DFT results

Calculations on HfTa2C (Cmmm, #65) (+3% [100] uniaxial strain, lateral dimensions fixed) with DFT-LDA yield an electronic density of states near the Fermi level (within about 0.2 eV) of 0.556 states/eV per atom and a Fermi-surface average of vF of 3.924 10⁵ m/s.

With PBEsol+SOC, we obtain for Fe6NO (R-3, #148) an electronic density of states near the Fermi level (within about 0.2 eV) of 0.981 states/eV per atom, a highest spin moment of any atom of 1.953 μB and a largest magnitude of the atomic orbital moment μL of 0.033 μB.

Calculations on Nb2Ni2Zn3 (C2/m, #12) (uniaxial strain ε = -1% along [010]) with r²SCAN yield an electronic density of states near the Fermi level (within about 0.2 eV) of 0.632 states/eV per atom, a strain-induced change in total energy of 0.606 meV per atom and a uniaxial tensile stress (negative in compression) of -1.161 GPa.

Calculations on ordered W0.25Mo0.75N (C2/m, #12) (uniaxial strain ε = +1% along [001]) with GGA-PBEsol yield an electronic density of states near the Fermi level (within about 0.2 eV) of 0.440 states/eV per atom, a strain-induced change in total energy of 1.510 meV per atom and a uniaxial tensile stress (negative in compression) of 5.098 GPa.

With SCAN, we obtain for Mg2RuCu (P4/mmm) (+3% biaxial strain in the (110) plane, other dimensions held) an electronic density of states near the Fermi level (within about 0.2 eV) of 0.473 states/eV per atom and a Fermi-surface average of vF of 4.439 10⁵ m/s.

Calculations on FePt6Au (P4/mmm, #123) with GGA-PBEsol (remark: doubtful) yield an electronic density of states near the Fermi level (within about 0.2 eV) of 0.913 states/eV per atom, a degree of spin polarisation around EF of -13.51 %, a magneto-crystalline anisotropy energy per atom (positive values indicate an easy axis) of 0.224 meV per atom and a magneto-crystalline anisotropy energy (MAE) per volume (positive values favour an easy axis) of 2.409 MJ/m³.

Calculations on YNi2Ge2 (P4/nmm) with HSE yield an electronic density of states near the Fermi level (within about 0.2 eV) of 0.379 states/eV per atom.

With MS2, we obtain for LiO3 (lithium ozonide) (Imm2, #44) (strained +1.2% in shear between [010] and [100]) an electronic density of states near the Fermi level (within about 0.2 eV) of 0.191 states/eV per atom and a Fermi-surface average of vF of 3.488 10⁵ m/s.

Calculations on HgI (mercurous iodide) (P63mc, #186) (at 0.5 GPa) with HSE06+D3(BJ) (remark: doubtful) yield an electronic density of states near the Fermi level (within about 0.2 eV) of 0.468 states/eV per atom and a Fermi-surface average of vF of 6.063 10⁵ m/s.

With AM05, we obtain for BaMg2LaNi (P4/mmm) an electronic density of states near the Fermi level (within about 0.2 eV) of 0.608 states/eV per atom.

Calculations on Ta2SnSe4 (Imm2, #44) (+3.6% equibiaxial strain in (100)) with GGA-PBEsol yield an electronic density of states near the Fermi level (within about 0.2 eV) of 0.392 states/eV per atom, a strain-induced change in total energy of 19.12 meV per atom and an avg. in-plane stress (+ = tension) of 3.520 GPa.

Calculations on Mo3S2Te4 (P3m1, #156) (in the unit cell of Sn3S2Te4) with rev-vdW-DF2 yield an electronic density of states near the Fermi level (within about 0.2 eV) of 0.773 states/eV per atom, a degree of spin polarisation around EF of 36.87 % and a highest spin moment of any atom of 1.783 μB.